Simulation summary

- oxygen vacancy after addition of 2 F in the near-interface region of Al2O3 (amorphous) on In2O3(001) (bixbyite), 4.7 Å inside the bixbyite In2O3 layer, measured from interface 1: hybrid DFT (HSE06) (remark: one site in one model; not checked against measurements) binding energy (positive if bound) relative to 2 separate atoms of interstitial F 7.2 Å into the bixbyite In2O3 (Fermi level at the VBM of bixbyite In2O3) -1.52 eV, binding energy (positive if bound) relative to 2 separate atoms of interstitial F 7.2 Å into the bixbyite In2O3 (Fermi level at mid-gap of bixbyite In2O3) 3.69 eV, binding energy (positive if bound) relative to 2 separate atoms of interstitial F 7.2 Å into the bixbyite In2O3 (Fermi level at the CBM of bixbyite In2O3) 4.21 eV